At the r2SCAN level, orthorhombic CuZrHfSi4 (Cmcm) shows a magnitude of C_Q(Zr) of 3.09 MHz, a highest pure quadrupole resonance frequency of zirconium of 0.928 MHz, a principal EFG component V_zz at the Cu site of 1.26 ×10²¹ V/m², a quadrupole asymmetry parameter for copper of 0.01, a magnitude of C_Q(Cu) of 6.71 MHz and a highest pure quadrupole resonance frequency of copper of 3.36 MHz.
At the r2SCAN level, La3CuO (Cmcm) shows a magnitude of C_Q(O) of 0.145 MHz and a highest pure quadrupole resonance frequency of oxygen of 0.042 MHz.
At the r2SCAN level, monoclinic RbBS3 (P2_1/c) shows a magnitude of C_Q(B) of 0.384 MHz and a highest pure quadrupole resonance frequency of boron of 0.192 MHz.
According to r2SCAN, orthorhombic Sn4NaKCs2 (Cmcm) has a magnitude of C_Q(K) of 1.73 MHz, a highest pure quadrupole resonance frequency of potassium of 0.908 MHz, a principal EFG component V_zz at the Na site of -1.60 ×10²¹ V/m², a quadrupole asymmetry parameter for sodium of 0.00, a magnitude of C_Q(Na) of 4.02 MHz and a highest pure quadrupole resonance frequency of sodium of 2.01 MHz.
At the r2SCAN level, MgCoGe (Pnma) shows a magnitude of C_Q(Co) of 24.7 MHz, a highest pure quadrupole resonance frequency of cobalt of 5.20 MHz, a principal EFG component V_zz at the Ge site of 8.04 ×10²¹ V/m², a quadrupole asymmetry parameter for germanium of 0.05, a magnitude of C_Q(Ge) of 38.1 MHz and a highest pure quadrupole resonance frequency of germanium of 6.35 MHz.
According to r2SCAN+rVV10, monoclinic AsS (arsenic monosulfide) (C2/m) has a magnitude of C_Q(S) of 34.4 MHz and a highest pure quadrupole resonance frequency of sulfur of 17.6 MHz.
At the r2SCAN level, hexagonal InPtTi (P-62m) shows a magnitude of C_Q(In) of 192 MHz and a highest pure quadrupole resonance frequency of indium of 32.1 MHz.
According to r2SCAN, tetragonal Cu3La4O4S4 (I-42m) has a magnitude of C_Q(S) of 8.52 MHz and a highest pure quadrupole resonance frequency of sulfur of 4.49 MHz.
According to r2SCAN+rVV10, monoclinic C10H16MnO9S (P2_1) has a magnitude of C_Q(S) of 42.7 MHz and a highest pure quadrupole resonance frequency of sulfur of 22.8 MHz.
At the r2SCAN level, Ta4Mo (I4/m) shows a magnitude of C_Q(Mo) of 1.11 MHz and a highest pure quadrupole resonance frequency of molybdenum of 0.333 MHz.
At the r2SCAN+U level, triclinic BaV2P4O14 (P-1) shows a magnitude of C_Q(V) of 10.5 MHz and a highest pure quadrupole resonance frequency of vanadium of 2.25 MHz.
According to r2SCAN, Mg2ZnSnF8 (Cmmm) has a magnitude of C_Q(Zn) of 6.73 MHz, a highest pure quadrupole resonance frequency of zinc of 1.82 MHz, a principal EFG component V_zz at the Sn site of 4.60 ×10²¹ V/m² and a quadrupole asymmetry parameter for tin of 0.20.
At the r2SCAN level, Hf3Mn3Ge2Si (P-62m) shows a magnitude of C_Q(Mn) of 9.45 MHz, a highest pure quadrupole resonance frequency of manganese of 2.83 MHz, a principal EFG component V_zz at the Ge site of -3.32 ×10²¹ V/m², a quadrupole asymmetry parameter for germanium of 0.00, a magnitude of C_Q(Ge) of 15.7 MHz and a highest pure quadrupole resonance frequency of germanium of 2.62 MHz.
At the r2SCAN+U level, Ca2NiPaO6 (C2/m) shows a magnitude of C_Q(Ni) of 0.857 MHz and a highest pure quadrupole resonance frequency of nickel of 0.449 MHz.
According to r2SCAN, monoclinic LaNaTe2O6 (C2/c) has a magnitude of C_Q(La) of 37.0 MHz, a highest pure quadrupole resonance frequency of lanthanum of 7.81 MHz, a principal EFG component V_zz at the Te site of -50.0 ×10²¹ V/m² and a quadrupole asymmetry parameter for tellurium of 0.26.
At the r2SCAN+rVV10 level, C3H6Br2Cu2N6 (P21/m) shows a magnitude of C_Q(Br) of 97.4 MHz and a highest pure quadrupole resonance frequency of bromine of 53.3 MHz.
According to r2SCAN, orthorhombic InPd4Mg (Cmmm) has a magnitude of C_Q(In) of 10.8 MHz and a highest pure quadrupole resonance frequency of indium of 1.75 MHz.
At the r2SCAN level, BaZnSn3 (I4mm) shows a magnitude of C_Q(Zn) of 2.28 MHz and a highest pure quadrupole resonance frequency of zinc of 0.684 MHz.
According to r2SCAN, monoclinic AgCoLa (C2/m) has a magnitude of C_Q(Co) of 50.6 MHz, a highest pure quadrupole resonance frequency of cobalt of 10.4 MHz, a principal EFG component V_zz at the Ag site of -9.94 ×10²¹ V/m² and a quadrupole asymmetry parameter for silver of 0.50.
According to r2SCAN, hexagonal CrTiGe (P-62m) has a magnitude of C_Q(Cr) of 4.01 MHz and a highest pure quadrupole resonance frequency of chromium of 2.09 MHz.
At the r2SCAN level, orthorhombic GaPtPd (Pnma) shows a magnitude of C_Q(Ga) of 24.0 MHz and a highest pure quadrupole resonance frequency of gallium of 12.3 MHz.
According to r2SCAN, scheelite-type PWO (I4_1/a) has a magnitude of C_Q(O) of 1.40 MHz and a highest pure quadrupole resonance frequency of oxygen of 0.370 MHz.
According to r2SCAN, orthorhombic Co2LaCa (Amm2) has a magnitude of C_Q(La) of 39.3 MHz and a highest pure quadrupole resonance frequency of lanthanum of 8.00 MHz.
At the r2SCAN level, rhombohedral AlPt6Ba2P (R-3m) shows a magnitude of C_Q(Al) of 15.1 MHz, a highest pure quadrupole resonance frequency of aluminum of 4.53 MHz, a principal EFG component V_zz at the P site of 0.05 ×10²¹ V/m² and a quadrupole asymmetry parameter for phosphorus of 0.00.